Y6Rh2C in P21/c was studied in r²SCAN, where its number of electrons in occupied 4d states per Y atom equals 1.9, its occupied Y 4d band center relative to the Fermi level equals -1.83 eV, its number of electrons in occupied 4d states per Rh atom equals 8.4, its occupied Rh 4d band center relative to the Fermi level equals -2.51 eV, its number of electrons in occupied 2p states per C atom equals 3.4 and its occupied C 2p band center relative to the Fermi level equals -2.15 eV.
Within r2SCAN+rVV10, monoclinic FeNbTe2 in P2_1/c, No. 14 is found to have a partial DOS of Fe 3d states at EF per eV and Fe atom of 0.24, a partial DOS of Nb 4d states at EF per eV and Nb atom of 0.58, a partial DOS of Te 5s states at EF per eV and Te atom of 0.003 and a partial DOS of Te 5p states at EF per eV and Te atom of 0.099.
Within r2SCAN+rVV10, trigonal ordered MoTe0.5SeS0.5 in P3m1, No. 156 is found to have an optical absorption per unit volume of a small spherical particle in water between 400 and 700 nm of 6.2 μm²/μm³ and an optical absorption per unit volume of a small spherical particle in water between 700 and 1350 nm of 0.82 μm²/μm³.
tetragonal Ga4Pt3RhSr2 in P-4m2, No. 115 was studied in r²SCAN, where its density of states at the Fermi level with spin-orbit coupling equals 0.38 per eV per atom.
Within r²SCAN, VSn4 in Im-3m is found to have a partial DOS of V 3d states at EF per eV and V atom of 0.58, a partial DOS of Sn 5s states at EF per eV and Sn atom of 0.077 and a partial DOS of Sn 5p states at EF per eV and Sn atom of 0.24.
orthorhombic AuGa3Sr in Cmcm, No. 63 was studied in r²SCAN, where its ⟨V_Bader⟩(Sr) equals 19.0 Å3, its ⟨V_Bader⟩(Au) equals 27.8 Å3 and its ⟨V_Bader⟩(Ga) equals 19.5 Å3.
CuZn3 in Pmm2 was studied in r²SCAN, where its C11 equals 169 GPa, its C12 equals 78.2 GPa, its C13 equals 81.7 GPa, its C22 equals 222 GPa, its C23 equals 76.8 GPa and its C33 equals 172 GPa.
Within r²SCAN, tetragonal Al2InPd9 in P4/mmm, No. 123 is found to have a number of electrons in occupied 4d states per Pd atom of 9.3, an occupied Pd 4d band center relative to the Fermi level of -2.73 eV, a number of electrons in occupied 5s states per In atom of 1.1, an occupied In 5s band center relative to the Fermi level of -5.89 eV, a number of electrons in occupied 5p states per In atom of 1.9 and an occupied In 5p band center relative to the Fermi level of -3.65 eV.
Within r²SCAN, rhombohedral AuRh3Y2 in R-3m, No. 166 is found to have a free-carrier plasma frequency of 4.00 eV, an rms electron group velocity at EF of 3.92 ×10⁵ m/s, a product of electrical resistivity ρ and carrier mean free path λ of 12.9 ×10⁻¹⁶ Ω m², a minimum unscreened plasma frequency of 3.85 eV, a Drude plasma energy (maximum over directions) of 4.28 eV and a best-axis ρλ of 11.5 ×10⁻¹⁶ Ω m².
Within HSE, rhombohedral Rb3Sc3Se8Ti in R-3m, No. 166 is found to have a computed band gap Eg of 1.49 eV.
triclinic C6H20N2O9Pt in P-1, No. 2 was studied in r2SCAN+rVV10, where its number of electrons in occupied 2p states per C atom equals 2.5, its mean energy of the filled carbon 2p states measured from the valence band edge equals -5.03 eV, its number of electrons in occupied 2p states per O atom equals 4.9 and its mean energy of the filled oxygen 2p states measured from the valence band edge equals -4.00 eV.
orthorhombic Ba2BiMgS5 in Cmc2_1, No. 36 was studied in r2SCAN+rVV10, where its dNN(Mg–S) equals 2.37 Å, its dNN(Bi–S) equals 2.64 Å and its dNN(Ba–S) equals 3.08 Å.